DFT results

compound; space group; system; functional; remark; result
gas-phase insertion Pt(CH3)3Cp + SiF2 → Pt(SiF2CH3)(CH3)2Cp; -; -; r2SCAN-D4//ωB97X-D3(BJ); the same calculation in ωB97M-V missed its lab check on transition metals' reaction enthalpies; Δ_rH(298 K) -304.4 kJ/mol
reaction Al(acac)I* → AlI* + acac* on Al/Cu-terminated θ-CuAl2(101); -; acac: acetylacetonate; r2SCAN+rVV10//rev-vdW-DF2; this method puts whole depositions too far uphill; reaction energy with each species adsorbed separately 0.71 eV
V2N (divanadium nitride); P-31m; B diffusing interstitially; RPBE on rescaled r2SCAN geometries; "not checked against measurements; the lowest interstitial has a host atom off its site, which may take a high barrier to reach; in the undisturbed crystal it would dissolve less, bind to vacancies more strongly and perhaps move faster"; "migration barrier for 3D diffusion without ZPE correction 2.60 eV; activation energy for three-dimensional migration including r2SCAN zero-point energy 2.59 eV"
P63mc ZnO containing 1.2×10²¹ cm⁻³ of Pb_Zn substitutional defects (2.78% of Zn sites); -; periodic array of neutral dopants, at the undoped r2SCAN lattice, no spin-orbit coupling; LAK on r2SCAN geometries; not checked against measurements; "doping-induced valence band edge shift (aligned at the host cores) 0.016 eV; fraction of spectral weight preserved at the valence band edge 93 %; fraction of the valence band edge state on lead 0.1 %"
amorphous In-Zn-O with In:Zn = 1:5; -; "Zn atom (with a share of the trapped electrons; neighbours O at 2.01, 2.07 and 2.09 Å; nearest metal Zn at 2.61 Å; 1.6 Å from the defect) at an O vacancy (charge 0; the missing O was bonded to 4 Zn; nearest metals Zn at 1.6 Å, Zn at 1.7 Å, Zn at 1.8 Å, Zn at 2.0 Å and Zn at 3.4 Å)"; r2SCAN ΔSCF; "not checked against measurements; a learned potential made the glass"; Zn 2p core-level binding energy shift relative to the Zn average in the defect-free film 0.24 eV
Ir (iridium); Fm-3m; (3 3 -1) surface, unreconstructed (110) vicinal; RPBE on rescaled PBEsol geometries; not checked against measurements; E_vac − E_F 4.90 eV
the reaction Ru(EtCp)2* → Ru(cyclo[C(CH2CH2)CHCHCHCH])(EtCp)* + H* on Al/Ru-terminated RuAl(110); -; -; harmonic transition-state theory on r2SCAN+rVV10//rev-vdW-DF2; "the same calculation in rev-vdW-DF2 missed its lab check on barriers; the slab's lower magnetic state isn't used"; "log10 of the forward rate coefficient in s⁻¹ at 200 °C 6.3; log10 of the forward rate coefficient in s⁻¹ at 300 °C 7.4; log10 of the forward rate coefficient in s⁻¹ at 400 °C 8.1; log10 of the reaction probability per gas-surface collision at 300 °C 0.0"
diffusion of F toward the bulk at the Si/Ti-terminated Ti5Si3(0001) surface; -; weakest-bound of 5 F adatoms per supercell (10.4 atoms/nm²), from its preferred subsurface site in the top 2.15 Å to its preferred site 2.15 to 4.3 Å below the surface, others still adsorbed; BEEF-vdW on rescaled rev-vdW-DF2 geometries; not checked against measurements; overall classical barrier height (ZPE excluded) 1.43 eV
GeSe in the amorphous state; -; one N2 molecule, most favorable site in one cell, center to nearest glass atom 3.34 Å before insertion, shortest contact after insertion 3.35 Å for N–Ge; r2SCAN on r2SCAN+rVV10 geometries; "not checked against measurements; a learned potential made the glass"; dissolution energy (referenced to the free gas, negative if favorable) 0.04 eV
first transition state in the aqueous oxidation of the Ga-P bond of GaCl2(H2O)-PH2 (a cluster model of GaP) by H2O2; -; "3 further explicit waters, etchant at 1 mol/L, multistep oxidation; at this point: H transfer"; B3LYP-D4/C-PCM; -; "Ga-P bond distance (bond to the leaving group) 2.356 Å; imaginary-mode frequency ν_i (magnitude) 1032 1/cm"
unpassivated germanium (100) in the p(2×2) tilted-dimer structure; -; "N atom (bonded to 2 C and Sn; one of 2 alike) of intact adsorbed Sn(NMe2)4, surface coverage 0.78 nm⁻²"; r2SCAN ΔSCF on r2SCAN+rVV10 geometries; "not checked against measurements; at best metastable, as a reacted form is lower"; initial-state N 1s CLS (ref.: N bonded to 2 C and Sn in gas-phase Sn(NMe2)4) 1.59 eV
monoclinic ZrO2; P21/c; Nb on Zr's site next to Sr on Zr's site, charge 0, spin 1/2, about C1 symmetry, nucleus: O with 2 Zr at 2.04 to 2.10 Å, 1 O at 2.09 Å and 1 Sr at 2.38 Å, with the most spin; HSE06 hybrid DFT; this charge is never the stable one; PAW-sphere p spin population of the atom 0.463 electrons